Simulation summary

Calculations on an N vacancy with added 2 H near the interface of Al2O3 on Al0.25Ga0.75N(0001) (1.5 Å into the Al0.25Ga0.75N from interface 1, the Ga face, (0001), of Al0.25Ga0.75N against Al2O3) with HISS (remark: one site in one model; the defect moves or rebonds away from this site; not checked against measurements) yield a binding energy (positive if bound) relative to 2 free H atoms (charge +1 before and after) of 3.61 eV.
Calculations on a regular Si-Si bond with added 2 H near the interface of SiO2 on Si0.75Ge0.25(001) strained to Si (1.6 Å into the Si0.75Ge0.25 from interface 1) with r2SCAN meta-GGA (remark: one site in one model; the defect moves or rebonds away from this site; its depth differs with its charge; not checked against measurements) yield a binding energy (positive if bound) relative to 2 free H atoms (charge +1 before and after) of 4.94 eV.
Calculations on a regular As-As bond with added 2 H near the interface of Al2O3 on As-terminated GaAs(001) (1.0 Å into the GaAs from interface 1, the upper As-terminated (001) face of GaAs against Al2O3) with r2SCAN meta-GGA (remark: one site in one model; not checked against measurements) yield a binding energy (positive if bound) relative to 2 free H atoms (charge 0 before and after) of 4.56 eV, a binding energy (positive if bound) relative to 2 free H atoms (Fermi level at the VBM of GaAs) of 4.56 eV, a binding energy (positive if bound) relative to 2 free H atoms (Fermi level at mid-gap of GaAs) of 4.56 eV and a binding energy (positive if bound) relative to 2 free H atoms (Fermi level at the CBM of GaAs) of 4.56 eV.
With HISS, we obtain for a Ga vacancy with added 2 H near the interface of Al2O3 on GaN(0001) (0.8 Å into the GaN from interface 1, the Ga face, (0001), of GaN against Al2O3) (remark: one site in one model; includes a wider rearrangement of the stack; not checked against measurements) a binding energy (positive if bound) relative to 2 free H atoms (Fermi level at the CBM of GaN) of 6.57 eV.
With HSE06+D3(BJ), we obtain for a V_O carrying 2 extra H atoms near the amorphous Al2O3/single-layer MoS2 interface (1.5 Å into the amorphous Al2O3 from interface 1) (remark: one site in one model; the defect moves or rebonds away from this site; not checked against measurements) a binding energy (positive if bound) relative to 2 free H atoms (charge 0 before and after) of 5.96 eV.
With HISS, we obtain for missing O atom with 2 H atoms added, near the boundary of amorphous SiO2 on amorphous InGaZnO4 (5.6 Å into the amorphous SiO2 from interface 2) (remark: one site in one model; not checked against measurements) a binding energy (positive if bound) relative to 2 free H atoms (charge +2 before and after) of 3.66 eV, a binding energy (positive if bound) relative to 2 free H atoms (charge 0 before and after) of 5.23 eV and a binding energy (positive if bound) relative to 2 free H atoms (Fermi level at the CBM of amorphous InGaZnO4) of 5.23 eV.
With HISS, we obtain for missing O atom with 2 H atoms added, near the boundary of amorphous HfO2 on amorphous SiO2 (0.8 Å into the amorphous SiO2 from interface 1) (remark: one site in one model; not checked against measurements) a binding energy (positive if bound) relative to 2 free H atoms (charge +1 before and after) of 3.89 eV, a binding energy (positive if bound) relative to 2 free H atoms (charge 0 before and after) of 4.11 eV, a binding energy (positive if bound) relative to 2 free H atoms (Fermi level at mid-gap of amorphous HfO2) of 4.90 eV and a binding energy (positive if bound) relative to 2 free H atoms (Fermi level at the CBM of amorphous HfO2) of 4.11 eV.
With r2SCAN meta-GGA, we obtain for an O vacancy with added 2 H near the interface of amorphous Al2O3 on ZnO(11-20) (0.5 Å into the amorphous Al2O3 from interface 1) (remark: one site in one model; a lower structure may be missing; not checked against measurements) a binding energy (positive if bound) relative to 2 free H atoms (charge +2 before and after) of 5.38 eV, a binding energy (positive if bound) relative to 2 free H atoms (Fermi level at mid-gap of ZnO) of 5.38 eV and a binding energy (positive if bound) relative to 2 free H atoms (Fermi level at the CBM of ZnO) of 5.38 eV.
Calculations on a Si vacancy with added 2 H near the interface of HfO2/SiO2 on Si0.75Ge0.25(001) strained to Si (3.1 Å into the Si0.75Ge0.25 from interface 1, the upper (001) face of Si0.75Ge0.25 against SiO2) with HISS (remark: one site in one model; not checked against measurements) yield a binding energy (positive if bound) relative to 2 free H atoms (charge 0 before and after) of 6.76 eV and a binding energy (positive if bound) relative to 2 free H atoms (Fermi level at the VBM of Si0.75Ge0.25) of 6.65 eV.
With HSE06 hybrid DFT, we obtain for an O vacancy with added 2 H near the interface of SiO2 on GaN(1-100) (0.7 Å into the amorphous SiO2 from interface 1) (remark: one site in one model; includes a wider rearrangement of the stack; not checked against measurements) a binding energy (positive if bound) relative to 2 free H atoms (charge +2 before and after) of 7.48 eV, a binding energy (positive if bound) relative to 2 free H atoms (Fermi level at the VBM of GaN) of 7.48 eV and a binding energy (positive if bound) relative to 2 free H atoms (Fermi level at mid-gap of GaN) of 5.79 eV.
Calculations on missing O atom with 2 H atoms added, near the boundary of amorphous Al2O3 on amorphous SiO2 (5.2 Å into the amorphous Al2O3 from interface 1) with HISS (remark: one site in one model; not checked against measurements) yield a binding energy (positive if bound) relative to 2 free H atoms (charge 0 before and after) of 6.02 eV and a binding energy (positive if bound) relative to 2 free H atoms (Fermi level at the CBM of amorphous Al2O3) of 4.73 eV.